Computed values

HSE06 hybrid DFT run on N_O defect near the interface between amorphous SiO₂ and the amorphous InGaZnO₄ beneath it, 0.8 Å into the amorphous InGaZnO4 from interface 1, at a site bonded to 1 Ga + 1 In + 1 Si (remark: one site in one model; a metastable level; the glass itself may hold the carrier; includes a wider rearrangement of the stack; not converged with the cell's size; an unsure charge correction; this method missed its lab check; includes rebonding) finished: optical (vertical) transition level ε_opt(+3→+4) with respect to the valence band maximum of amorphous InGaZnO₄ = 0.30 eV, reorganization energy in the final charge state, q = +3 → +4 = 1.69 eV, mass-weighted displacement ΔQ between charge states +4 and +3 = 25.5 amu^½ Å
HSE06 hybrid DFT run on Zn_Hf defect near the interface between amorphous HfO₂ and the amorphous InGaZnO₄ beneath it, 1.3 Å into the amorphous HfO2 from interface 2, at a site bonded to 6 O (remark: one site in one model; a metastable level; includes a wider rearrangement of the stack; involves a charge at which the stack's own anions bond to each other; this method missed its lab check; includes rebonding) finished: optical (vertical) transition level ε_opt(+1→0) with respect to the valence band maximum of amorphous InGaZnO₄ = 3.05 eV, reorganization energy in the final charge state, q = +1 → 0 = 1.53 eV, optical (vertical) transition level ε_opt(0→+1) with respect to the valence band maximum of amorphous InGaZnO₄ = 0.37 eV, reorganization energy in the final charge state, q = 0 → +1 = 1.15 eV, mass-weighted displacement ΔQ between charge states +1 and 0 = 5.0 amu^½ Å
HSE06 hybrid DFT run on N_O defect near the interface between amorphous Al₂O₃ and the amorphous InGaZnO₄ beneath it, 2.7 Å into the amorphous InGaZnO4 from interface 2, at a site bonded to 1 Ga + 2 In + 1 Zn (remark: one site in one model; a metastable level; the glass itself may hold the carrier; includes a wider rearrangement of the stack; this method missed its lab check; includes rebonding) finished: optical (vertical) transition level ε_opt(+2→+1) with respect to the valence band maximum of amorphous InGaZnO₄ = 3.45 eV, reorganization energy in the final charge state, q = +2 → +1 = 1.35 eV, optical (vertical) transition level ε_opt(+1→+2) with respect to the valence band maximum of amorphous InGaZnO₄ = 0.50 eV, reorganization energy in the final charge state, q = +1 → +2 = 1.61 eV, mass-weighted displacement ΔQ between charge states +2 and +1 = 13.3 amu^½ Å